First-principles data

Task: estimate the DFT-LDA result for ordered Mg0.5Cd0.5Te(010) surface (space group C2/m) (6.3 Å thick film) (remark: doubtful).
Answer: density of states within about 0.2 eV of the Fermi level 0.304 states/eV per atom

Q: What does r2SCAN meta-GGA give for the zirconium indium germanide Zr4InGe (space group P4/mcc)?
A: The density of states within about 0.4 eV of the Fermi level is 0.800 states/eV per atom.

Task: estimate the r2SCAN+SOC result for Sr2Pd6BSi (space group R-3m).
Answer: density of states within about 0.4 eV of the Fermi level 0.386 states/eV per atom

Q: What does GGA-PBEsol give for the neutral Nb vacancy (VNb) (site 2 of 2) in ordered Ta0.5Nb0.5P (space group Pc) (32-atom supercell, referenced to the pure elements)?
A: The formation energy is 4.89 eV.

Task: estimate the GGA-PBEsol result for Y3IrO7 (space group C2221) (remark: not the ground state).
Answer: formation energy -2.79 eV/atom

Q: What does r2SCAN meta-GGA give for the neutral Cd vacancy (VCd) (site 3 of 5) in magnesium cadmium sulfide MgCd5S6 (space group P3m1) (48-atom host supercell) (remark: doubtful: the moment doesn't fit the electron count, so bands are partly filled on this k-mesh)?
A: The net spin moment of the cell is 1.878 μB and the largest spin moment on one atom is 0.353 μB.

Task: estimate the r2SCAN meta-GGA result for a neutral P vacancy (site 1 of 4) in In2GaP3 (space group R3) (24-atom cell).
Answer: mean outward shift of the defect site's first shell of neighbours -0.329 Å and largest shift of a host atom 0.351 Å

Q: What does r2SCAN+D3(BJ) give for a 2D sheet of Ac2SiBr2 (space group P-3m1) (3L)?
A: The mean distance to the nearest neighbour is 3.192 Å, the height between the outermost atoms is 26.72 Å and the mean spacing of the layers is 9.822 Å.

Q: What does GGA-PBEsol give for YLuH2O2S2 (space group Pm)?
A: The hole mass (harmonic mean over directions) is 0.953 m_e, the shear modulus (Hill average) is 33.10 GPa, the Young's modulus (Hill average) is 86.80 GPa, the highest zone-centre vibration of the computed cell is 3522 cm⁻¹, the energy of mixing from YHOS and LuHOS in the P21/m structure is 1.327 meV/atom and the Poisson's ratio (Hill average) is 0.311.

Q: What does r2SCAN meta-GGA give for VW intermetallic (space group Imma)?
A: The volume is 14.6 Å³/atom.

Q: What does r2SCAN meta-GGA give for Nb substituting for Bi in MgBi2O6 (space group P42/mnm) (1 in 8)?
A: The substitution energy is -6.77 eV.

Task: estimate the SOGGA result for the (100) face of Ti2Pd2In intermetallic (space group P4/mbm) (11.0 Å thick film) (remark: doubtful: it includes the strain energy of another functional's geometry).
Answer: surface energy 2.06 J/m2